tetragonal ordered Rb0.5K0.5MgBi (P4mm, #99), neutral magnesium vacancy defect (Vac_Mg), 24-site supercell, all Δμ = 0 relative to the elemental phases
functional: PBEsol
remark: doubtful
E_f: 2.09 eV

Ca3Pt4Si2 (C2/m), neutral Pt vacancy (9-fold site), 27-atom cell, from the pure elements
functional: r2SCAN
E_f: 1.85 eV

Mg7In4Sn (P-3m1), neutral In vacancy (site 1 of 2), 48-atom cell, from the pure elements
functional: HSE06
remark: doubtful: it includes the strain energy of another functional's geometry
E_f: 1.06 eV

orthorhombic Sc3Te4 (Cmmm, #65), neutral tellurium-on-scandium antisite (Te_Sc) (site 2 of 2), Sc-rich limit, 28-atom supercell
functional: PBEsol
E_f: 5.63 eV

monoclinic ordered Sn0.4375Ge0.375Si0.1875 (Pm, #6), neutral germanium-on-silicon antisite (Ge_Si) (site 1 of 3), 32-site supercell, all Δμ = 0 relative to the elemental phases
functional: PET-MAD-S 1.6 (machine-learned potential)
E_f: -0.10 eV

Ni2InSn (Pmm2), neutral Sn vacancy (site 3 of 3), 24-atom cell, from the pure elements
functional: PBEsol
E_f: 1.96 eV

tetragonal ZnMg5O6 (P4/mmm, #123), neutral zinc-on-magnesium antisite (Zn_Mg) (site 3 of 3), 48-site supercell, all Δμ = 0 relative to the elemental phases
functional: MS1
remark: doubtful: it includes the strain energy of another functional's geometry
E_f: 3.13 eV

tetragonal ordered Sc0.5In0.5N (P-4m2, #115), neutral fluorine interstitial defect (F_i), 32-site supercell, all Δμ = 0 relative to the elemental phases
functional: OFR2
remark: doubtful: it includes the strain energy of another functional's geometry
E_f: -1.07 eV

orthorhombic Ga6Ti5Hf (Immm, #71), neutral gallium vacancy defect (Vac_Ga) (next to 4 Ga, 2 Hf and 6 Ti), 36-site supercell, all Δμ = 0 relative to the elemental phases
functional: HSE06
remark: doubtful: it includes the strain energy of another functional's geometry
E_f: 2.61 eV

monoclinic VHfS2Se2 (Cm, #8), neutral hafnium interstitial (Hf_i), 36-site supercell, all Δμ = 0 relative to the elemental phases
functional: MACE-MPA-0 (machine-learned potential)
remark: doubtful: it includes the strain energy of another functional's geometry
E_f: -2.81 eV

Sn3PtS5Te3 (Cm), neutral S vacancy (site 5 of 5), 24-atom cell, from the pure elements
functional: r2SCAN+D3(BJ)
remark: doubtful: it includes the strain energy of another functional's geometry
E_f: 1.53 eV

rhombohedral NiPtBa2 (R3m, #160), neutral nickel vacancy defect (Vac_Ni), 28-site supercell, all Δμ = 0 relative to the elemental phases
functional: MACE-MPA-0 (machine-learned potential)
E_f: 0.11 eV